At the r2SCAN+rVV10 level, the reaction O-H* + Ru(EtCp)2 → O-Ru(EtCp)* + EtCpH (Ru(EtCp)2 = bis(ethylcyclopentadienyl)ruthenium) at a full inhibitor layer of (tert-butyl)(dimethylamino)dimethylsilane (bound by SiMe2(tBu)(NMe2) + H* → SiC6H15* + C2H7N; 2.1 per nm²) on a-SiO$_2$ with an OH site density of 4.1 sites/nm² (surface cell area 1.45 nm²) (remark: an unconfirmed saddle; one patch of a glass that a learned potential made; the slab has a lower form) shows a Bader partial charge on the reacting O atom in the transition-state structure of -1.57 e, a Bader partial charge on the reacting H atom in the transition-state structure of 0.09 e, a Bader partial charge on the reacting Ru atom in the transition-state structure of 0.78 e and a Bader partial charge on the reacting C atom in the transition-state structure of -0.03 e. At the r2SCAN+rVV10 level, the reaction O-H* + Hf(MeCp)2Me(OMe) → O-Hf(MeCp)2(OMe)* + CH4 (Hf(MeCp)2Me(OMe) = methoxo(methyl)bis(methylcyclopentadienyl)hafnium) at a full inhibitor layer of ethanol (bound by EtOH + OH* → C2H5O* + H2O; 5.9 per nm²), less one molecule per cell, on amorphous HfO2 with 6.7 OH per nm² (1.19 nm² cell) (remark: a spectator ligand has slipped on or left its metal; one patch of a glass that a learned potential made) shows a Bader partial charge on the reacting O atom in the transition-state structure of -1.36 e, a Bader partial charge on the reacting H atom in the transition-state structure of 0.51 e, a Bader partial charge on the reacting Hf atom in the transition-state structure of 2.38 e and a Bader partial charge on the reacting C atom in the transition-state structure of -0.58 e.